First-principles data

Compound; Case; Functional; Remark; ⟨ε_∞⟩
polar orthorhombic HfO2 (space group Pca2_1) with 3.12% of the cations replaced by Sc and 3.12% by P; zero external stress, random alloy modelled by one Hf30ScPO64 SQS; DFT (LDA); not checked against measurements; 5.09
HfO2 with the monoclinic P21/c structure and dual cation substitution by Y (12.5%) and Mo (6.25%); zero external stress, random alloy modelled by one Hf26Y4Mo2O64 SQS; r2SCAN+rVV10; not checked against measurements; 4.79
(Mg, Mo)-codoped t-HfO2 (P42/nmc) with dopants on 6.25% and 6.25% of cation sites, respectively; zero external stress, random alloy modelled by one Hf28Mg2Mo2O64 SQS; DFT-PBEsol; "not checked against measurements; the tetragonal cell is distorted, and is tetragonal only on average"; 5.28
(Zn, W)-codoped t-Hf0.5Zr0.5O2 (P42/nmc) with dopants on 6.25% and 6.25% of cation sites, respectively; zero external stress, random alloy modelled by one Hf14Zr14Zn2W2O64 SQS; DFT (LDA); "not checked against measurements; the tetragonal cell is distorted, and is tetragonal only on average; the cell is held, and may deform if free"; 5.47